Crystal	Space group	System	Theory	Remark	Net spin on all the Hf atoms [electrons]	Net spin on all the O atoms [electrons]	Net spin on all the S atoms [electrons]
monoclinic hafnium oxide	P2_1/c, #14	S(O) center, defect charge +3, S = 1/2, O position (3 × Hf, d_avg = 2.08 Å), ~C1 point symmetry	r²SCAN on HSE06 geometries	this charge is never the stable one	0.04	0.48	0.48